r2SCAN gives Ti3ReO8 (space group P2/m, monoclinic) a modulus of elasticity in shear of 109 GPa and a modulus of elasticity in tension of 282 GPa.
PBEsol gives Ta2MoCN2 (space group P3m1) a modulus of elasticity in shear of 242 GPa and a modulus of elasticity in tension of 593 GPa.
r2SCAN+rVV10 gives Rb4Mg3Hg3Te8 (space group P-1, triclinic) a modulus of elasticity in shear of 8 GPa and a modulus of elasticity in tension of 21 GPa.
r2SCAN predicts that rock-salt LaO has a modulus of elasticity in shear of 66 GPa and a modulus of elasticity in tension of 170 GPa.
r2SCAN predicts that Ir3Si4 (space group Pnma, orthorhombic) has a modulus of elasticity in shear of 109 GPa and a modulus of elasticity in tension of 281 GPa.
r2SCAN gives ordered Ge0.25Si0.75C (space group Pmn2_1, orthorhombic) a modulus of elasticity in shear of 191 GPa and a modulus of elasticity in tension of 444 GPa.
r2SCAN+rVV10 predicts that Ba5Pd4Cu4 (space group Immm, orthorhombic) has a modulus of elasticity in shear of 19 GPa and a modulus of elasticity in tension of 50 GPa.
r2SCAN predicts that Rh4Pd4Ge (space group I4/mmm, tetragonal) has a modulus of elasticity in shear of 69 GPa and a modulus of elasticity in tension of 186 GPa.
PBEsol gives Os8Al4Ge3Si6 (space group Cc, monoclinic) a modulus of elasticity in shear of 116 GPa and a modulus of elasticity in tension of 295 GPa.
PBEsol gives Ir4Ga5P (space group Pna21) a modulus of elasticity in shear of 80 GPa and a modulus of elasticity in tension of 210 GPa.
r2SCAN predicts that rock-salt ScSe (space group Fm-3m) has a modulus of elasticity in shear of 45 GPa and a modulus of elasticity in tension of 115 GPa.
r2SCAN predicts that K3Nb3O6(BO3)2 (space group P31m, trigonal) has a modulus of elasticity in shear of 49 GPa and a modulus of elasticity in tension of 130 GPa.
r2SCAN gives Mg4BeB7 (space group P-6m2, hexagonal) a modulus of elasticity in shear of 95 GPa and a modulus of elasticity in tension of 231 GPa.
r2SCAN predicts that Hf2CoCuSn2 (space group Pmn2_1, orthorhombic) has a modulus of elasticity in shear of 57 GPa and a modulus of elasticity in tension of 148 GPa.
PBEsol predicts that V6ON5 (space group P-62m, hexagonal) has a modulus of elasticity in shear of 276 GPa and a modulus of elasticity in tension of 657 GPa.
PBEsol gives NiGa (space group P6/mmm) a modulus of elasticity in shear of 80 GPa and a modulus of elasticity in tension of 204 GPa.
r2SCAN+rVV10 gives Ca3SnTe4 (space group Pm-3m, cubic) a modulus of elasticity in shear of 27 GPa and a modulus of elasticity in tension of 66 GPa.
r2SCAN predicts that Ta4CrSi3 (space group I4/mcm, tetragonal) (non-spin-polarized) has a modulus of elasticity in shear of 128 GPa and a modulus of elasticity in tension of 325 GPa.
PBEsol gives Al3B8 (space group Fmmm, orthorhombic) a modulus of elasticity in shear of 120 GPa and a modulus of elasticity in tension of 295 GPa.
PBEsol gives ScTi4N4 (space group I4/m, tetragonal) a modulus of elasticity in shear of 155 GPa and a modulus of elasticity in tension of 379 GPa.
r2SCAN predicts that AcPb3 (space group R-3m, rhombohedral) has a modulus of elasticity in shear of 16 GPa and a modulus of elasticity in tension of 42 GPa.
r2SCAN gives Mn2BiTe (space group P-6m2, hexagonal) a modulus of elasticity in shear of 19 GPa and a modulus of elasticity in tension of 51 GPa.
r2SCAN predicts that Cu6ZnGe2 (space group P-62m) has a modulus of elasticity in shear of 36 GPa and a modulus of elasticity in tension of 99 GPa.
r2SCAN+rVV10 gives AlGe8Sb (space group Pmn21) a modulus of elasticity in shear of 48 GPa and a modulus of elasticity in tension of 117 GPa.
r2SCAN gives Ta2WRu (space group Fm-3m, cubic) a modulus of elasticity in shear of 128 GPa and a modulus of elasticity in tension of 332 GPa.
LDA predicts that perovskite-type LaRh3B has a modulus of elasticity in shear of 74 GPa and a modulus of elasticity in tension of 197 GPa.
r2SCAN gives Ta6W (space group Cmmm, orthorhombic) a modulus of elasticity in shear of 59 GPa and a modulus of elasticity in tension of 162 GPa.
r2SCAN predicts that Ni2AlSi3 (space group I-42d) has a modulus of elasticity in shear of 89 GPa and a modulus of elasticity in tension of 226 GPa.
PBEsol predicts that BaSrZnMoO6 (space group F-43m, cubic) has a modulus of elasticity in shear of 65 GPa and a modulus of elasticity in tension of 169 GPa.
r2SCAN gives ScAlTeO6 (space group P312) a modulus of elasticity in shear of 103 GPa and a modulus of elasticity in tension of 260 GPa.
r2SCAN predicts that Pt4InBiTe2 (space group P-6m2, hexagonal) has a modulus of elasticity in shear of 32 GPa and a modulus of elasticity in tension of 89 GPa.
r2SCAN predicts that Li6MgU2O7N2 (space group C2/m, monoclinic) has a modulus of elasticity in shear of 69 GPa and a modulus of elasticity in tension of 169 GPa.